Simulation summary

We ran CCSD(T)//ωB97X-D3(BJ) on the gas-phase dipolar dissociation e⁻ + MgH → Mg⁺ + H⁻ + e⁻ (remark: not checked against measurements) and found that its thermochemical threshold energy at 0 K is 8.16 eV.
When the dipolar dissociation (DD) channel e⁻ + W(OH)3 → [OH]⁻ + [W(OH)2]⁺ + e⁻ (gas phase) is calculated with CCSD(T)//ωB97X-D3(BJ) (remark: not checked against measurements; a ground state's spin is unsure), the thermochemical threshold energy at 0 K is 9.41 eV.
When the gas-phase DI channel e⁻ + MoClI → 2e⁻ + MoCl⁺ + I is calculated with B2GP-PLYP-D3(BJ)//ωB97X-D3(BJ) (remark: not checked against measurements; includes a large, rough spin-orbit shift), the thermochemical threshold energy at 0 K is 10.79 eV.
We ran B2GP-PLYP-D3(BJ)//ωB97X-D3(BJ) on dissociative electron attachment to gas-phase ReO(OH) forming OH⁻ and ReO (remark: not checked against measurements; a ground state's spin is unsure; lacks the spin-orbit correction) and found that its thermochemical threshold energy at 0 K is 3.36 eV.
When the gas-phase dissociative electron attachment e⁻ + FeCpMe(CO) → FeMe(CO) + Cp⁻ is calculated with r2SCAN-D4//ωB97X-D3(BJ) (remark: not checked against measurements), the thermochemical threshold energy at 0 K is 1.50 eV.
When the gas-phase dissociative ionization e⁻ + SiCl3(NCO) → SiCl3⁺ + NCO + 2 e⁻ is calculated with CCSD(T)//ωB97X-D3(BJ) (remark: not checked against measurements), the thermochemical threshold energy at 0 K is 12.96 eV.
When the gas-phase ion-pair formation e⁻ + NCl3 → NCl2⁺ + Cl⁻ + e⁻ is calculated with B2GP-PLYP-D3(BJ)//ωB97X-D3(BJ) (remark: not checked against measurements), the thermochemical threshold energy at 0 K is 7.87 eV.
We ran ωB97M-V//ωB97X-D3(BJ) on the gas-phase dissociative electron attachment e⁻ + Hf(MeCp)(NMe2) → Hf(MeCp)⁻ + NMe2 (remark: not checked against measurements; a ground state's spin is unsure; spin-contaminated) and found that its thermochemical threshold energy at 0 K is 3.65 eV.
When the gas-phase dissociative electron attachment e⁻ + SiEt2Cl → SiEt2⁻ + Cl is calculated with B2GP-PLYP-D3(BJ)//ωB97X-D3(BJ) (remark: not checked against measurements), the thermochemical threshold energy at 0 K is 3.32 eV.
We ran B2GP-PLYP-D3(BJ)//ωB97X-D3(BJ) on the gas-phase ion-pair formation e⁻ + SnMe2Br → SnMeBr⁺ + CH3⁻ + e⁻ (remark: not checked against measurements) and found that its thermochemical threshold energy at 0 K is 9.74 eV.
We ran PBE0-D3(BJ)//ωB97X-D3(BJ) on the gas-phase dissociative ionization e⁻ + BCl2(OEt) → BCl(OEt)⁺ + Cl + 2 e⁻ (remark: not checked against measurements) and found that its thermochemical threshold energy at 0 K is 11.57 eV.
When the gas-phase DI channel e⁻ + AsClBr → 2e⁻ + AsBr⁺ + Cl is calculated with PBE0-D3(BJ)//ωB97X-D3(BJ) (remark: not checked against measurements), the thermochemical threshold energy at 0 K is 11.96 eV.
We ran B2GP-PLYP-D3(BJ)//ωB97X-D3(BJ) on the gas-phase dissociative electron attachment e⁻ + SiMe2Br → SiMe2 + Br⁻ (remark: not checked against measurements) and found that its thermochemical threshold energy at 0 K is -0.09 eV.
When the gas-phase ion-pair formation e⁻ + Ru(CO)4(NCMe) → Ru(CO)4⁻ + MeCN⁺ + e⁻ (NCMe: acetonitrile) is calculated with PBE0-D3(BJ)//ωB97X-D3(BJ) (remark: not checked against measurements), the thermochemical threshold energy at 0 K is 10.74 eV.
When the gas-phase dissociative electron attachment e⁻ + Ru(MeCp)(dmpd) → Ru(dmpd) + MeCp⁻ (dmpd: 2,4-dimethylpentadienyl) is calculated with B2GP-PLYP-D3(BJ)//ωB97X-D3(BJ) (remark: not checked against measurements), the thermochemical threshold energy at 0 K is 4.09 eV.
When the reaction ZnCl(OAc)(g) + e⁻ → Zn(OAc)⁺(g) + Cl⁻(g) + e⁻ is calculated with B2GP-PLYP-D3(BJ)//ωB97X-D3(BJ) (remark: not checked against measurements), the thermochemical threshold energy at 0 K is 8.83 eV.
When the gas-phase dissociative electron attachment e⁻ + S(OH)(OiPr) → S(OH)⁻ + OiPr is calculated with CCSD(T)//ωB97X-D3(BJ) (remark: not checked against measurements), the thermochemical threshold energy at 0 K is 1.26 eV.
We ran PBE0-D3(BJ)//ωB97X-D3(BJ) on the gas-phase dissociative electron attachment e⁻ + ZrCl3(OEt) → ZrCl3⁻ + OEt (remark: not checked against measurements; a ground state's spin is unsure; a structure keeps a stray imaginary mode) and found that its thermochemical threshold energy at 0 K is 3.54 eV.
We ran ωB97M-V//ωB97X-D3(BJ) on the gas-phase dissociative ionization e⁻ + HMe-amd → CH3NC(CH3)NH + CH3⁺ + 2 e⁻ (parent molecule: N,N'-dimethylacetamidine) and found that its thermochemical threshold energy at 0 K is 13.09 eV.
We ran B2GP-PLYP-D3(BJ)//ωB97X-D3(BJ) on Sb⁻ production from gas-phase SbF by electron attachment with F atom loss (remark: not checked against measurements) and found that its thermochemical threshold energy at 0 K is 3.15 eV.
When the reaction MoCl2Br(g) + e⁻ → MoCl2⁻(g) + Br(g) is calculated with ωB97M-V//ωB97X-D3(BJ) (remark: not checked against measurements), the thermochemical threshold energy at 0 K is 0.87 eV.
We ran r2SCAN-D4//ωB97X-D3(BJ) on the gas-phase DI channel e⁻ + CrF5 → 2e⁻ + CrF4⁺ + F (remark: not checked against measurements) and found that its thermochemical threshold energy at 0 K is 13.39 eV.
When the gas-phase DI channel e⁻ + SiCl2(OH) → 2e⁻ + SiCl(OH)⁺ + Cl is calculated with r2SCAN-D4//ωB97X-D3(BJ) (remark: not checked against measurements), the thermochemical threshold energy at 0 K is 12.15 eV.
We ran B2GP-PLYP-D3(BJ)//ωB97X-D3(BJ) on the gas-phase dissociative electron attachment e⁻ + CH3CHFCH3 → CH3CHF + CH3⁻ (parent molecule: 2-fluoropropane) (remark: not checked against measurements) and found that its thermochemical threshold energy at 0 K is 3.83 eV.